Compound  System  Method  Remark  Harmonic wavenumber of the band's lowest mode [cm-1]  Harmonic wavenumber of the band's highest mode [cm-1]
α-cristobalite SiO2(101) with 4.9 single silanols per nm²  band of the bend of OH bonded to Zr (2 modes per cell) at the reacting site before the step Zr-O-H* + Hf(NMe2)4 → Zr-O-Hf(NMe2)3* + HNMe2 (earlier: ZrCl4 binds at O-H and loses Cl as HCl, then H2O replaces the grafted group's Cl with OH, releasing HCl (three times)), 1.6 nm² cell  r2SCAN+rVV10  such values missed their lab check in r2SCAN+rVV10; less sure, as it couples to atoms that were held  619  645